DFT results

an O vacancy near the interface of amorphous SiO2 on amorphous InGaZnO4, 6.4 Å into the amorphous InGaZnO4 from interface 1, at a site bonded to 1 Ga + 1 In + 1 Zn by r2SCAN (remark: one site in one model; a nearby site is lower; a lower state of another sort isn't counted; a lower structure may be missing; the same calculation in HSE06 missed its lab check) => effective correlation energy U_eff at charge state +1 -0.78 eV
a regular Si-Si bond near the interface of SiO2 on Si(001) (model 2), 1.9 Å into the Si from interface 1, at a site bonded to 2 O + 2 Si by r2SCAN (remark: one site in one model; the same calculation in HSE06 missed its lab check) => effective correlation energy U_eff at charge state +1 -1.31 eV
defect of charge +2 consisting of holes self-trapped as a peroxide in non-crystalline Ga₂O₃, on atoms within a few Å of an O site at the top of the valence band, originally bonded to Ga at 1.78 Å, Ga at 1.78 Å by DD-PBE0 (remark: a learned potential made the glass; not checked against measurements, and a related check on crystals missed; a single hole may be bound too weakly; one site in one model) => U_eff -1.17 eV
interstitial O near the interface of amorphous HfO2 on amorphous In3GaZn2O8, 2.8 Å into the amorphous HfO2 from interface 1, bonded to 3 Hf + 1 O at charge +2, bonded to 3 Hf at charge -2 by r2SCAN (remark: one site in one model; includes a wider rearrangement of the stack; the defect moves or rebonds away from this site; the same calculation in HSE06 missed its lab check) => effective correlation energy U_eff at charge state -1 -0.18 eV
self-trapped-hole peroxide state (q = +2) in low-density amorphous InGaZnO₄ (ρ = 4.75 g/cm³), on atoms at most a few Å from an O site at the VB maximum, starting bond distances to Ga/Zn/In = 1.85/1.99/2.07 Å by HSE06 (relaxed in HSE06) (remark: a learned potential made the glass; not checked against measurements, and a related check on crystals missed; one site in one model) => U_eff -0.48 eV
single O₂ molecule in an interstitial position in amorphous 2:1 In-Ga oxide, site next to a void, relaxing at q = 0 to triplet O₂ with no O–metal bonds by r2SCAN (remark: a learned potential made the glass; not checked against measurements, and a related check on crystals missed; one site in one model; includes a lasting rearrangement of the glass) => U_eff -0.39 eV
C vacancy (V_C) near the interface of SiO₂ with the polar basal faces of 4H-SiC, within the 4H-SiC layer, 3.8 Å from its Si-polar (0001) face adjoining SiO₂ at interface 1, site bonded to 4 Si by HISS (remark: one site in one model; the same calculation in HSE06 missed its lab check) => effective correlation energy U_eff at charge state +1 0.23 eV, effective correlation energy U_eff at charge state 0 1.07 eV, effective correlation energy U_eff at charge state -1 0.00 eV
amorphous indium zinc oxide (In:Zn = 5:1 in atomic ratio) with interstitial oxygen, site that at defect charge 0 hosts a peroxo group, with two O–In bonds of 2.16 and 2.24 Å from one O and two of 2.16 and 2.28 Å from the other by HSE06 (remark: a learned potential made the glass; not checked against measurements, and a related check on crystals missed; a single hole may be bound too weakly; one site in one model; includes a lasting rearrangement of the glass) => U_eff -0.91 eV